Simulation summary

Compound  Symmetry  Theory  Result
Ca₄CdAu₃Zn₈  Cm  DFT (PBEsol)  mean bond length at the Au site for 9-fold coordination 2.815 angstrom; mean bond length at the Cd site for 9-fold coordination 2.873 angstrom
Ag₇AuCuSn₂  Cm  r2SCAN meta-GGA  mean bond length at the Au site for 9-fold coordination 2.949 angstrom; mean bond length at the Ag site for 9-fold coordination 2.914 angstrom